Computed values

Q: What does HISS give for ZnCs₂F₅ (P4/mmm, no. 123) (remark: doubtful: the average over energy may be far from the value at the Fermi level itself, and can even change the other way)?
A: The electronic density of states near the Fermi level (within about 0.4 eV) is 0.379 states/eV per atom.

Q: What does HSE give for a neutral vacancy on the In sublattice in InMnHfS₃ (Cmcm, no. 63) (36-site supercell) (remark: not the ground state)?
A: The electronic density of states near the Fermi level (within about 0.4 eV) is 0.180 states/eV per atom, the spin polarization ratio near the Fermi energy is -93.11 %, the total spin moment per cell is 25 μ_B and the maximum atom-resolved spin moment is 4.131 μ_B.

Task: estimate the HSE result for an Au dopant on an Ag site (site 1 of 2) in Ag₄Pt₃ (R3, no. 146) (site fraction 1/16).
Answer: electronic density of states near the Fermi level (within about 0.4 eV) 0.414 states/eV per atom

Task: estimate the r²SCAN+SOC result for a N dopant on a C site in Pb₃La₅C (P6₃/mcm, no. 193) (site fraction 1/4).
Answer: electronic density of states near the Fermi level (within about 0.4 eV) 0.733 states/eV per atom

Task: estimate the DFT-LDA result for CoCuAgAl2 (Cmcm).
Answer: electronic density of states near the Fermi level (within about 0.4 eV) 0.798 states/eV per atom, spin polarization ratio near the Fermi energy -54.67 % and maximum atom-resolved spin moment 1.537 μ_B

Task: estimate the SCAN+rVV10 result for a neutral B interstitial in Ti3SiCN (P-3m1) (48-atom cell).
Answer: electronic density of states near the Fermi level (within about 0.4 eV) 0.351 states/eV per atom

Q: What does DFT-LDA give for CuNiZr₄ (P4/mcc, no. 124)?
A: The electronic density of states near the Fermi level (within about 0.4 eV) is 1.223 states/eV per atom.

Task: estimate the r²SCAN result for SnY₄Mg₃ (R3̄m, no. 166).
Answer: electronic density of states near the Fermi level (within about 0.4 eV) 0.711 states/eV per atom

Task: estimate the DFT-LDA result for Ti5Si (R32).
Answer: electronic density of states near the Fermi level (within about 0.4 eV) 1.013 states/eV per atom

Task: estimate the GGA-PBEsol result for a neutral Ag-on-Cu antisite (site 1 of 3) in CaAg2Cu9 (C2/m) (36-atom cell).
Answer: electronic density of states near the Fermi level (within about 0.4 eV) 0.325 states/eV per atom

Task: estimate the HSE12s result for a Sn dopant on a Hf site in TaHfN₂ (P3̄m1, no. 164) (site fraction 1/9).
Answer: electronic density of states near the Fermi level (within about 0.4 eV) 0.278 states/eV per atom

Q: What does vdW-DF-cx give for a neutral vacancy on the P sublattice in Ba₅SbP₂ (Fmmm, no. 69) (32-site supercell)?
A: The electronic density of states near the Fermi level (within about 0.4 eV) is 0.641 states/eV per atom.

Task: estimate the GGA-PBEsol result for Ni₃Fe₃Mn₂ (P4mm, no. 99) (remark: doubtful).
Answer: electronic density of states near the Fermi level (within about 0.4 eV) 1.066 states/eV per atom, spin polarization ratio near the Fermi energy 32.21 % and maximum atom-resolved spin moment 2.770 μ_B

Task: estimate the MS1 result for HfSbTe (C2/m, no. 12).
Answer: electronic density of states near the Fermi level (within about 0.4 eV) 0.209 states/eV per atom

Q: What does r²SCAN+SOC give for Al₈Cu₂Pt₂Ca₃Sr (Cm, no. 8)?
A: The electronic density of states near the Fermi level (within about 0.4 eV) is 0.376 states/eV per atom.

Task: estimate the r²SCAN+D3(BJ)-ATM result for TaZrBa₂O₆ (Fm3̄m, no. 225).
Answer: electronic density of states near the Fermi level (within about 0.4 eV) 0.193 states/eV per atom

Q: What does r²SCAN+D3(BJ)-ATM give for Nb₂Ba₃LiO₉ (P3̄m1, no. 164)?
A: The electronic density of states near the Fermi level (within about 0.4 eV) is 0.654 states/eV per atom.

Q: What does HSEsol give for a P dopant on a N site (site 2 of 3) in Nb₆CN₅ (P6̄m2, no. 187) (site fraction 1/20)?
A: The electronic density of states near the Fermi level (within about 0.4 eV) is 0.214 states/eV per atom.

Task: estimate the GGA-PBEsol result for LiAg3Ru2O6 (C2/m).
Answer: electronic density of states near the Fermi level (within about 0.4 eV) 0.442 states/eV per atom, spin polarization ratio near the Fermi energy -35.10 % and maximum atom-resolved spin moment 1.219 μ_B

Task: estimate the r²SCAN+rVV10 result for a Pt dopant on a Rh site (site 1 of 3) in Co₅Rh₃Ru₄ (P3m1, no. 156) (16.7% Pt doping).
Answer: electronic density of states near the Fermi level (within about 0.4 eV) 1.002 states/eV per atom, spin polarization ratio near the Fermi energy -10.48 %, total spin moment per cell 20.57 μ_B and maximum atom-resolved spin moment 2.089 μ_B

Task: estimate the HSEsol result for a neutral Ge vacancy (site 8 of 8) in Sn7SiGe8 (Cm) (48-atom cell) (remark: doubtful: a label or description may not fit the structure that was computed).
Answer: electronic density of states near the Fermi level (within about 0.4 eV) 0.131 states/eV per atom

Q: What does HISS give for a neutral Cu-on-As antisite (next to 3 Ni) in Sr2NiCuAs2 (P-6m2) (24-atom cell) (remark: doubtful)?
A: The electronic density of states near the Fermi level (within about 0.4 eV) is 0.210 states/eV per atom.

Q: What does r²SCAN give for a neutral vacancy on the Mg sublattice (next to 8 Mg and 4 Sc) in Sc₄Mg₅ (I4/mmm, no. 139) (27-site supercell) (remark: doubtful: the average over energy may be far from the value at the Fermi level itself, and can even change the other way)?
A: The electronic density of states near the Fermi level (within about 0.4 eV) is 0.891 states/eV per atom.

Q: What does r²SCAN give for CuMn₃O₄ (Fmmm, no. 69)?
A: The electronic density of states near the Fermi level (within about 0.4 eV) is 0.319 states/eV per atom, the spin polarization ratio near the Fermi energy is -0.39 % and the maximum atom-resolved spin moment is 3.246 μ_B.